HSE06 run on TaZrAlO6 (P4_2nm, no. 102) finished: theoretical band gap = 4.41 eV
r²SCAN+rVV10 run on La2LiCsS4 (Cmcm, no. 63) finished: density = 4.07 g/cm³, energy above competing phases = -5 meV/atom, cohesive energy = 5.08 eV/atom